* B-tantalum pentoxide, point defect Co_i: r²SCAN with HSE06 band edges (remark: further charges may be stable) number of unpaired spins in charge state +4 1, number of unpaired spins in charge state +3 0.00, number of unpaired spins in charge state +2 3, number of unpaired spins in charge state +1 2
* HfV2Ga4(110) slab (I4/mmm, #139), terminated by Ga over 2 V and, on the other side, terminated by HfGa2 over Ga: r²SCAN γ_avg 1.83 J/m², average isotropic surface stress (positive = tensile) 2.4 N/m
* antiperovskite Mn3ZnN (Pm-3m), Mn and Zn on each other's sites, charge: 0: r²SCAN formation energy of a pair of neighbouring anti-site defects 1.77 eV
* Mg2CoRh5B2(100) slab (P4/mbm, #127), terminated by Mg over Rh and, on the other side, terminated by B over Rh: r²SCAN γ_avg 2.15 J/m², average isotropic surface stress (positive = tensile) 0.8 N/m
* Sr4ZrTi3O12(001) slab (P4/mmm, #123), terminated by SrO over TiO2, SrO, TiO2, SrO and ZrO2 and, on the other side, terminated by TiO2 over SrO and ZrO2: r²SCAN γ_avg 1.23 J/m², energy of occupied surface states above the valence band maximum 0.66 eV, depth of empty surface states below the conduction band minimum 0.26 eV, average isotropic surface stress (positive = tensile) 1.7 N/m
* β-silicon nitride, (O_N + O_N) complex: r²SCAN binding energy Eb for O_N^{+} + O_N^{+} -> (O_N–O_N)^{2+} (positive means attraction) -0.54 eV
* YMg2 Laves phase(10-10) slab, terminated by half a layer of Mg over 2 Mg and Y2Mg: r²SCAN shift of the outer Mg atoms toward the vacuum, relative to the slab midplane -0.27 Å
* indium phosphide (InP), (Be_In + Si_In) complex: HSE06 (remark: shallow levels aren't counted) sole stable charge state q 0 e
* Ca4Ru2O9 (P2_1/c, #14), point defect Va_O^{0}, 4e site (0.13, 0.04, 0.86), under O-rich conditions: r²SCAN formation energy before geometry optimization 4.19 eV, variation of the total magnetic moment 0.0 Bohr magnetons
* Eu2GeB2O8(100) slab (Pbcn, #60), terminated by O over B, from the bulk band edges: r²SCAN ionization energy 6.67 eV
* ZnGa2SiAs4 (I-42m, #121), point defect Va_Ga, growth conditions giving the lowest defect formation energy: r²SCAN with HSE06 band edges (remark: further charges may be stable) defect formation energy of the -3 charge state for EF at the valence band edge 4.55 eV
* Ag2CdSnSe2S2 (Fmm2, #42), point defect Va_Sn: r²SCAN+rVV10 with HSE06 band edges number of unpaired spins in charge state +2 0.00, number of unpaired spins in charge state +1 1, number of unpaired spins in charge state 0 0.00
* Ru7B3 (P6_3mc, #186), point defect Va_B^{0}, B-rich chemical potentials: r²SCAN formation energy before geometry optimization 1.44 eV, variation of the total magnetic moment 0.0 Bohr magnetons
* LiNbO3-type zinc metatitanate(11-20) slab, terminated by half a layer of O over half a layer of O and O, from the bulk band edges: r²SCAN ionization energy 6.85 eV
* Ra2In2O5 (Ima2, #46), point defect F_O, Wyckoff position 8c at (0.01, 0.75, 0.25): HSE06 charge-state transition level (+/0) referenced to the VBM 1.87 eV, charge-state transition level (+/0) under the CBM 0.01 eV
* LiHo3Ge2O8F2 (C2/c), F vacancy, in the growth that favours it most: r²SCAN with HSE06 band edges (remark: further charges may be stable) defect formation energy of the +1 charge state for EF at the valence band edge -2.52 eV, defect formation energy of the 0 charge state for EF at the valence band edge 2.38 eV, defect formation energy of the -1 charge state for EF at the valence band edge 8.17 eV
* FeCo2Ge2(100) slab (Pmma, #51), terminated by half a layer of CoGe2 over FeCo: r²SCAN E_surf 1.85 J/m²
* gallium phosphide (GaP), (Zn_Ga + Va_Ga) complex: r²SCAN (remark: Zn_Ga–v_Ga(-1) can rearrange into a lower defect; the host may rearrange around Zn_Ga–v_Ga(-1); Zn_Ga–v_Ga can rearrange into a lower defect; v_Ga can rearrange into a lower defect) binding energy Eb for Zn_Ga^{-} + Va_Ga^{0} -> (Zn_Ga–Va_Ga)^{-} (positive means attraction) 0.01 eV
* cubic dititanium carbide(110) slab, terminated by Ti (out of Ti2C) over Ti2C and Ti2C and, on the other side, terminated by TiC (out of Ti2C) over Ti2C and Ti2C: r²SCAN γ_avg 3.03 J/m², average isotropic surface stress (positive = tensile) 1.1 N/m
* Sr0.167Ba1.833Ti6O13 (C2/m, #12), random-alloy phase: HSE06 calculated bandgap energy 1.38 eV
* Ba2ScO4(103) slab (I4/mmm, #139), terminated by half a layer of O over Ba: r²SCAN direction-averaged surface stress (tensile positive) -0.3 N/m
* HgBeTe2 (I-42d, #122), point defect Hg_Te: r²SCAN+rVV10 with HSE06 band edges (remark: further charges may be stable) ZPL (e⁻ capture at q = +2) 1.08 eV, lattice relaxation energy for electron capture by the +2 charge state 0.41 eV, mean phonon energy ħω for electron capture at q = +2 21 meV, classical CC-diagram barrier to nonradiative electron trapping by a defect of charge +2 0.28 eV, PL peak position for radiative electron capture by the +2 charge state 0.67 eV, emission linewidth at 300 K for electron capture by the +2 charge state 0.35 eV
* gallium nitride (GaN), (Be_Ga + Cd_Ga) complex: HSE06 metastable charge-state transition level (0/-) referenced to the VBM 0.45 eV, metastable charge-state transition level (0/-) under the CBM 2.75 eV
* RbZn4(BO3)3 (P2/c, #13), point defect Ba_Rb, growth conditions giving the lowest defect formation energy: r²SCAN with HSE06 band edges defect formation energy of the +1 charge state for EF at the valence band edge -2.98 eV, defect formation energy of the -1 charge state for EF at the valence band edge 5.56 eV
* CuInGeS4 (I-4), neutral Ge vacancy, Ge-rich: r²SCAN formation energy E_f 2.94 eV
* In2MoO4(TeO3)2 (P2_1/c, #14), point defect F_O, 4e site (0.08, 0.05, 0.33): HSE06 charge-state transition level (+/0) referenced to the VBM 3.36 eV, charge-state transition level (+/0) under the CBM 0.56 eV, charge-state transition level (0/-) referenced to the VBM 3.74 eV, charge-state transition level (0/-) under the CBM 0.18 eV
* Mo3Si4(110) slab (I4/mmm, #139), terminated by Mo3Si4 over Mo3Si4: r²SCAN direction-averaged surface stress (tensile positive) 3.2 N/m
* dolomite-type BaTi(BO3)2 (R-3), O vacancy, in the growth that favours it most: r²SCAN with HSE06 band edges (remark: further charges may be stable; The perfect crystal gains by a distortion that a defect or a carrier set off in another calculation, so it is probably unstable at 0 K, and these numbers are for the undistorted form) defect formation energy of the +2 charge state for EF at the valence band edge -5.46 eV, defect formation energy of the +1 charge state for EF at the valence band edge -2.41 eV
* Al4C2SeS (I-4, #82), point defect Va_Al, growth conditions giving the lowest defect formation energy: r²SCAN with HSE06 band edges defect formation enthalpy with the Fermi energy at midgap 4.69 eV
* Ba4Te3 (R-3m): r²SCAN+rVV10 layer strain upon isolation from the bulk -1.0 %, basal spacing of the crystal 16.22 Å, shortest interlayer contact 4.92 Å
* SnVO2(01-12) slab (R-3m, #166), terminated by O over SnV: r²SCAN direction-averaged surface stress (tensile positive) 0.6 N/m
* ZnVP2O7 (P21/c), (110) surface, ending in O over O and ZnVO5, from the bulk band edges: HSE06 ionization energy 5.20 eV